Calculated properties

crystal, space group, system, functional, remark, ΔE_f [eV per atom], experiment
Ta4FeZn, "P4/mcc, tetragonal", -, PET-OMat-S (machine-learned potential), -, -0.06, -
Hf3Se4, "C2/m, monoclinic", -, r2SCAN+SOC, doubtful: it includes the strain energy of another functional's geometry, -1.35, -
Mn2Sn3O8, "C2/m, monoclinic", -, r2SCAN meta-GGA, -, -1.82, -
BiSeO3Cl, "P212121, orthorhombic", -, r2SCAN meta-GGA, -, -1.10, -
InGeTe3, P-31m, "sheet, 1 layer", HSE06+D3(BJ), doubtful: it includes the strain energy of another functional's geometry, -0.09, -
W6CoNi3Al6, "P-6, hexagonal", -, r2SCAN meta-GGA, -, 0.08, -
CrAlSe3, "Cmc21, orthorhombic", -, MS-B86bl, doubtful: it includes the strain energy of another functional's geometry, -0.74, -
In4PAsBiSb, Pm, -, PBEsol+D3, -, -0.06, -
Au2In3, "P63/mmc, hexagonal", -, DFT (PBEsol), -, -0.24, -
β′-molybdenum trioxide, -, -, HSE06 hybrid DFT, doubtful, -1.88, "MoO3 (molybdite, Pnma): formation enthalpy = -745.2 kJ/mol (298.15 K)"
CaPdP, "Pmc21, orthorhombic", -, r2SCAN meta-GGA, -, -1.14, -
HfCo2B2, "I4/mmm, tetragonal", -, DFT (PBEsol), -, -0.75, -
Cs2CaCdI6, "P-3m1, trigonal", -, HSE06 hybrid DFT, -, -1.53, -
CaHfIr, P4/nmm, -, TM, doubtful: it includes the strain energy of another functional's geometry, -0.47, -
YPdAuAg, "I-4m2, tetragonal", -, MS1, doubtful: it includes the strain energy of another functional's geometry, -0.66, -
Al2C, P-3m1, -, DFT-LDA, doubtful: it includes the strain energy of another functional's geometry, -0.03, -
VCr3, "Cmcm, orthorhombic", -, SOGGA, doubtful: it includes the strain energy of another functional's geometry, -0.06, -
HgAuCu4Sb2S8, "Amm2, orthorhombic", -, HSE06 hybrid DFT, doubtful: it includes the strain energy of another functional's geometry, -0.17, -
Y2Sc4Sn3O2, I4/mmm, -, MACE-MPA-0 (machine-learned potential), -, -1.61, -
Ba3SrPt3, "R-3, rhombohedral", -, SG4, doubtful: it includes the strain energy of another functional's geometry, -0.53, -
Y6Al2N, Fm-3m, -, SCAN+rVV10, doubtful: it includes the strain energy of another functional's geometry, -0.66, -
Cu2InAlTe4, "I-42m, tetragonal", -, r2SCAN+SOC, doubtful: it includes the strain energy of another functional's geometry, -0.38, -
Rb2BaCd2Se4, C2/m, -, r2SCAN meta-GGA, -, -1.36, -
Ba2LaRuS2O4, "I4/mmm, tetragonal", -, r2SCAN meta-GGA, not the ground state, -2.17, -
Li4PtO4, I4/m, -, DFT (PBEsol), -, -1.47, -
CrPS3Te, "C2/m, monoclinic", -, r2SCAN meta-GGA, doubtful: it includes the strain energy of another functional's geometry, -0.50, -
MgCd2ZnS4, R3m, -, HSE06 hybrid DFT, -, -1.01, -
SrPbHf2O6, "Cm, monoclinic", -, r2SCAN meta-GGA, -, -3.16, -
HfPtPd2, "Cmcm, orthorhombic", -, PET-MAD-S 1.6 (machine-learned potential), -, -0.99, -
Er4Co4B3C, "Fmmm, orthorhombic", -, DFT (PBEsol), -, -0.06, -
In3Sn3GaBi, "Pmm2, orthorhombic", -, DFT-LDA, doubtful: it includes the strain energy of another functional's geometry, 0.04, -
BaPtTe, P63/mmc, -, r2SCAN meta-GGA, -, -1.30, -